Relaxed structures from a DFT study of N2H4 adsorbed on Ru(0001) precovered with 9.8 CO per nm²

They can include metastable forms and reference structures, such as a clean host or a free molecule. Learned potentials proposed many of the starting structures, and made any amorphous part.

A slab (C10H4N2O10Ru64), relaxed in rev-vdW-DF2 with the first 32 atoms held:
90
Lattice="10.8425 0 0 -5.4212 9.3898 0 0 0 22.5" pbc="T T F"
Ru 0 1.565 6
Ru 2.711 1.565 6
Ru 5.421 1.565 6
Ru 8.132 1.565 6
Ru -1.355 3.912 6
Ru 1.355 3.912 6
Ru 4.066 3.912 6
Ru 6.777 3.912 6
Ru -2.711 6.26 6
Ru 0 6.26 6
Ru 2.711 6.26 6
Ru 5.421 6.26 6
Ru -4.066 8.607 6
Ru -1.355 8.607 6
Ru 1.355 8.607 6
Ru 4.066 8.607 6
Ru 1.355 0.783 8.138
Ru 4.066 0.783 8.138
Ru 6.777 0.783 8.138
Ru 9.487 0.783 8.138
Ru 0 3.13 8.138
Ru 2.711 3.13 8.138
Ru 5.421 3.13 8.138
Ru 8.132 3.13 8.138
Ru -1.355 5.477 8.138
Ru 1.355 5.477 8.138
Ru 4.066 5.477 8.138
Ru 6.777 5.477 8.138
Ru -2.711 7.825 8.138
Ru 0 7.825 8.138
Ru 2.711 7.825 8.138
Ru 5.421 7.825 8.138
Ru 0.017 1.558 10.229
Ru 5.44 1.557 10.24
Ru -1.357 3.907 10.229
Ru 6.779 3.895 10.247
Ru -2.695 6.268 10.234
Ru 5.412 6.265 10.242
Ru -1.355 8.597 10.239
Ru 1.36 8.613 10.234
Ru 4.068 8.589 10.241
Ru 2.705 1.573 10.27
Ru 8.114 1.565 10.253
Ru 1.365 3.905 10.269
Ru 4.067 3.892 10.261
Ru 0.003 6.261 10.276
Ru 2.716 6.262 10.251
Ru -4.061 8.607 10.261
Ru -0.015 3.1 12.301
Ru 1.375 5.439 12.34
Ru 6.796 5.495 12.339
Ru 1.336 0.801 12.351
Ru 4.05 0.792 12.361
Ru 6.771 0.803 12.411
Ru 9.502 0.783 12.354
Ru 2.61 3.135 12.444
Ru 5.452 3.122 12.423
Ru 8.112 3.116 12.446
Ru -1.355 5.508 12.426
Ru 4.09 5.502 12.413
Ru -2.697 7.828 12.394
Ru -0.027 7.827 12.429
Ru 2.739 7.808 12.4
Ru 5.399 7.817 12.434
C -1.346 3.93 13.797
C -4.069 8.568 13.829
C 4.562 4.16 13.916
C 4.002 7.004 13.925
C 1.348 8.529 13.863
C 6.876 2.387 13.961
C -1.034 6.888 13.969
C 9.533 0.776 14.268
C 3.997 0.943 14.259
C 6.996 5.587 14.252
N 1.913 3.572 14.529
N 1.548 4.992 14.498
H 1.077 3.054 14.836
O -1.059 3.813 14.964
H 0.675 5.124 15.035
H 2.301 5.528 14.961
O 1.388 8.578 15.048
O -4.016 8.738 15.005
O 6.841 2.341 15.139
O 4.47 4.121 15.105
O 3.962 6.988 15.114
H 2.669 3.432 15.221
O -1.063 6.886 15.152
O 9.554 0.771 15.418
O 3.953 1.048 15.407
O 7.089 5.63 15.395

A slab (C10H4N2O10Ru64), relaxed in rev-vdW-DF2 with the first 32 atoms held:
90
Lattice="10.8425 0 0 -5.4212 9.3898 0 0 0 22.5" pbc="T T F"
Ru 0 1.565 6
Ru 2.711 1.565 6
Ru 5.421 1.565 6
Ru 8.132 1.565 6
Ru -1.355 3.912 6
Ru 1.355 3.912 6
Ru 4.066 3.912 6
Ru 6.777 3.912 6
Ru -2.711 6.26 6
Ru 0 6.26 6
Ru 2.711 6.26 6
Ru 5.421 6.26 6
Ru -4.066 8.607 6
Ru -1.355 8.607 6
Ru 1.355 8.607 6
Ru 4.066 8.607 6
Ru 1.355 0.783 8.138
Ru 4.066 0.783 8.138
Ru 6.777 0.783 8.138
Ru 9.487 0.783 8.138
Ru 0 3.13 8.138
Ru 2.711 3.13 8.138
Ru 5.421 3.13 8.138
Ru 8.132 3.13 8.138
Ru -1.355 5.477 8.138
Ru 1.355 5.477 8.138
Ru 4.066 5.477 8.138
Ru 6.777 5.477 8.138
Ru -2.711 7.825 8.138
Ru 0 7.825 8.138
Ru 2.711 7.825 8.138
Ru 5.421 7.825 8.138
Ru 0.017 1.558 10.229
Ru 5.44 1.557 10.241
Ru -1.357 3.907 10.229
Ru 6.779 3.895 10.247
Ru -2.695 6.268 10.234
Ru 5.412 6.265 10.242
Ru -1.354 8.597 10.239
Ru 1.36 8.613 10.234
Ru 4.068 8.589 10.241
Ru 2.705 1.573 10.27
Ru 8.115 1.564 10.254
Ru 1.365 3.905 10.269
Ru 4.067 3.892 10.261
Ru 0.003 6.261 10.277
Ru 2.715 6.262 10.251
Ru -4.06 8.607 10.261
Ru -0.014 3.1 12.3
Ru 1.375 5.439 12.342
Ru 6.797 5.494 12.339
Ru 1.336 0.8 12.351
Ru 4.05 0.792 12.361
Ru 6.771 0.804 12.411
Ru 9.503 0.783 12.354
Ru 2.61 3.135 12.443
Ru 5.452 3.123 12.422
Ru 8.113 3.116 12.446
Ru -1.355 5.509 12.426
Ru 4.091 5.502 12.413
Ru -2.697 7.829 12.393
Ru -0.026 7.828 12.429
Ru 2.739 7.808 12.4
Ru 5.4 7.817 12.432
C -1.345 3.929 13.797
C -4.063 8.567 13.828
C 4.567 4.165 13.917
C 4 7.006 13.925
C 1.351 8.53 13.864
C 6.881 2.381 13.961
C -1.029 6.887 13.969
C 9.542 0.78 14.268
C 3.994 0.948 14.258
C 7.001 5.584 14.252
N 1.917 3.571 14.529
N 1.55 4.99 14.499
H 1.083 3.051 14.838
O -1.058 3.812 14.963
H 0.675 5.119 15.035
H 2.3 5.527 14.963
O 1.39 8.579 15.048
O -4.013 8.732 15.005
O 6.842 2.334 15.139
O 4.475 4.125 15.105
O 3.962 6.99 15.114
H 2.674 3.431 15.221
O -1.056 6.884 15.152
O 9.568 0.778 15.417
O 3.947 1.057 15.406
O 7.096 5.624 15.396

A slab (C10H4N2O10Ru64), relaxed in rev-vdW-DF2 with the first 32 atoms held:
90
Lattice="10.8425 0 0 -5.4212 9.3898 0 0 0 22.5" pbc="T T F"
Ru 0 1.565 6
Ru 2.711 1.565 6
Ru 5.421 1.565 6
Ru 8.132 1.565 6
Ru -1.355 3.912 6
Ru 1.355 3.912 6
Ru 4.066 3.912 6
Ru 6.777 3.912 6
Ru -2.711 6.26 6
Ru 0 6.26 6
Ru 2.711 6.26 6
Ru 5.421 6.26 6
Ru -4.066 8.607 6
Ru -1.355 8.607 6
Ru 1.355 8.607 6
Ru 4.066 8.607 6
Ru 1.355 0.783 8.138
Ru 4.066 0.783 8.138
Ru 6.777 0.783 8.138
Ru 9.487 0.783 8.138
Ru 0 3.13 8.138
Ru 2.711 3.13 8.138
Ru 5.421 3.13 8.138
Ru 8.132 3.13 8.138
Ru -1.355 5.477 8.138
Ru 1.355 5.477 8.138
Ru 4.066 5.477 8.138
Ru 6.777 5.477 8.138
Ru -2.711 7.825 8.138
Ru 0 7.825 8.138
Ru 2.711 7.825 8.138
Ru 5.421 7.825 8.138
Ru 0.017 1.558 10.229
Ru 5.44 1.556 10.241
Ru -1.358 3.906 10.229
Ru 6.778 3.894 10.247
Ru -2.696 6.267 10.234
Ru 5.412 6.265 10.241
Ru -1.355 8.596 10.239
Ru 1.36 8.612 10.234
Ru 4.068 8.588 10.241
Ru 2.704 1.572 10.27
Ru 8.114 1.564 10.254
Ru 1.365 3.904 10.269
Ru 4.067 3.891 10.261
Ru 0.003 6.26 10.276
Ru 2.715 6.261 10.251
Ru -4.061 8.606 10.261
Ru -0.015 3.099 12.301
Ru 1.374 5.439 12.341
Ru 6.796 5.492 12.339
Ru 1.336 0.8 12.351
Ru 4.05 0.791 12.361
Ru 6.771 0.802 12.412
Ru 9.503 0.782 12.355
Ru 2.61 3.134 12.444
Ru 5.451 3.121 12.42
Ru 8.111 3.114 12.447
Ru -1.356 5.508 12.424
Ru 4.09 5.5 12.413
Ru -2.698 7.827 12.395
Ru -0.028 7.826 12.428
Ru 2.739 7.806 12.4
Ru 5.399 7.816 12.433
C -1.347 3.928 13.796
C -4.065 8.562 13.829
C 4.561 4.158 13.915
C 4 7.004 13.926
C 1.348 8.529 13.863
C 6.885 2.375 13.962
C -1.048 6.898 13.966
C 9.539 0.775 14.268
C 4.008 0.933 14.26
C 6.993 5.575 14.252
N 1.911 3.571 14.529
N 1.546 4.99 14.498
H 1.077 3.051 14.838
O -1.059 3.814 14.963
H 0.669 5.119 15.032
H 2.295 5.526 14.965
O 1.387 8.57 15.048
O -4.016 8.734 15.005
O 6.843 2.33 15.139
O 4.47 4.116 15.103
O -1.082 6.897 15.149
O 3.962 6.987 15.114
H 2.668 3.431 15.221
O 9.562 0.771 15.418
O 3.972 1.031 15.409
O 7.085 5.612 15.397

A slab (C10H4N2O10Ru64), relaxed in rev-vdW-DF2 with the first 32 atoms held:
90
Lattice="10.8425 0 0 -5.4212 9.3898 0 0 0 22.5" pbc="T T F"
Ru 0 1.565 6
Ru 2.711 1.565 6
Ru 5.421 1.565 6
Ru 8.132 1.565 6
Ru -1.355 3.912 6
Ru 1.355 3.912 6
Ru 4.066 3.912 6
Ru 6.777 3.912 6
Ru -2.711 6.26 6
Ru 0 6.26 6
Ru 2.711 6.26 6
Ru 5.421 6.26 6
Ru -4.066 8.607 6
Ru -1.355 8.607 6
Ru 1.355 8.607 6
Ru 4.066 8.607 6
Ru 1.355 0.783 8.138
Ru 4.066 0.783 8.138
Ru 6.777 0.783 8.138
Ru 9.487 0.783 8.138
Ru 0 3.13 8.138
Ru 2.711 3.13 8.138
Ru 5.421 3.13 8.138
Ru 8.132 3.13 8.138
Ru -1.355 5.477 8.138
Ru 1.355 5.477 8.138
Ru 4.066 5.477 8.138
Ru 6.777 5.477 8.138
Ru -2.711 7.825 8.138
Ru 0 7.825 8.138
Ru 2.711 7.825 8.138
Ru 5.421 7.825 8.138
Ru -0.012 1.565 10.237
Ru 2.729 1.565 10.247
Ru 5.423 1.577 10.24
Ru 8.146 1.561 10.24
Ru 1.369 3.908 10.228
Ru 6.777 3.904 10.235
Ru 2.713 6.268 10.233
Ru 5.442 6.262 10.241
Ru -4.062 8.592 10.241
Ru -1.352 3.907 10.278
Ru 4.079 3.892 10.255
Ru -2.712 6.251 10.253
Ru 0.008 6.258 10.27
Ru -1.333 8.609 10.261
Ru 1.359 8.591 10.269
Ru 4.07 8.599 10.259
Ru 1.333 0.788 12.342
Ru -1.329 5.511 12.345
Ru 1.391 5.485 12.304
Ru 4.06 0.804 12.419
Ru 6.78 0.758 12.364
Ru 9.48 0.786 12.388
Ru -0.023 3.109 12.426
Ru 2.739 3.114 12.444
Ru 5.408 3.114 12.409
Ru 8.145 3.101 12.437
Ru 4.063 5.484 12.359
Ru 6.777 5.505 12.397
Ru 0.046 7.732 12.438
Ru -2.738 7.833 12.408
Ru 2.706 7.799 12.351
Ru 5.444 7.803 12.436
C 1.351 3.903 13.791
C 4.119 8.596 13.827
C 6.855 3.919 13.865
C -4.018 7.027 13.921
C -1.831 8.916 13.918
C 3.978 2.428 13.963
C -1.379 2.76 13.977
C 6.673 0.638 14.26
C 1.146 0.928 14.253
C 4.053 5.522 14.272
N -1.029 5.898 14.499
N 0.016 6.926 14.528
H 0.883 6.463 14.836
O 6.779 3.955 15.048
O 1.307 4.233 14.951
H -0.704 5.078 15.04
H -1.872 6.281 14.958
O 3.934 8.593 15.002
O 4.047 2.408 15.139
O -3.965 6.981 15.109
O -1.752 8.857 15.107
O -1.355 2.739 15.159
H -0.241 7.653 15.218
O 6.6 0.544 15.408
O 1.06 0.996 15.396
O 4.045 5.547 15.422
